{"formula": "BP:Mg (F-43m, [Mg] = 1.3×10²¹ cm⁻³, 3.12% of the B sublattice)", "case": "periodically repeated neutral dopants, lattice constants fixed at the undoped r2SCAN values, no SOC", "xc": "HSE06 on r2SCAN geometries", "remark": "not checked against measurements; its carriers are neither clearly free nor bound", "CBM shift upon doping, with host-core alignment [eV]": 0.075, "spectral weight retained by the conduction band edge [%]": 94, "Mg contribution to the conduction band minimum [%]": 0.8}
{"formula": "zinc-doped c-BN (F-43m) (Zn on 6.25% of B sites, 5.3×10²¹ Zn atoms per cm³)", "case": "periodically repeated neutral dopants, lattice constants fixed at the undoped r2SCAN values, no SOC", "xc": "LAK on r2SCAN geometries", "remark": "not checked against measurements; its carriers are neither clearly free nor bound", "CBM shift upon doping, with host-core alignment [eV]": 0.207, "spectral weight retained by the conduction band edge [%]": 93, "Zn contribution to the conduction band minimum [%]": 9.2}
{"formula": "manganese-doped SiGe (F-43m) with a dopant concentration of 7.3×10²⁰ atoms/cm³ (3.12% of the silicon replaced)", "case": "ordered alloy, periodic dopants in charge state q = 0, undoped lattice parameters from r2SCAN, w/o SOC", "xc": "HSE06 on r2SCAN geometries", "remark": "not checked against measurements", "CBM shift upon doping, with host-core alignment [eV]": 0.054, "spectral weight retained by the conduction band edge [%]": 93, "Mn contribution to the conduction band minimum [%]": 3.2, "E_c(minority spin) − E_c(majority spin) [eV]": -0.052}
{"formula": "2H-WSe2 (P63/mmc) with Ti on 4.17% of the W sites (6.7×10²⁰ cm⁻³)", "case": "bulk layered crystal, periodic array of neutral dopants, at the undoped r2SCAN+rVV10 lattice, no spin-orbit coupling", "xc": "TASK on r2SCAN+rVV10 geometries", "remark": "not checked against measurements; its carriers are neither clearly free nor bound", "CBM shift upon doping, with host-core alignment [eV]": 0.053, "spectral weight retained by the conduction band edge [%]": 96, "Ti contribution to the conduction band minimum [%]": 0.7, "E_c(minority spin) − E_c(majority spin) [eV]": 0.032}
{"formula": "Sb-doped 4H-SiC (P6₃mc, 0.781% of C sites substituted, 3.8×10²⁰ cm⁻³)", "case": "neutral dopants periodically arranged on hexagonal sites (4 Si neighbors, symmetry 3m), undoped lattice constants from r2SCAN, SOC omitted", "xc": "TASK on r2SCAN geometries", "remark": "not checked against measurements; another form is close in energy, and other methods may prefer it", "CBM shift upon doping, with host-core alignment [eV]": -0.076, "spectral weight retained by the conduction band edge [%]": 89, "Sb contribution to the conduction band minimum [%]": 2.0}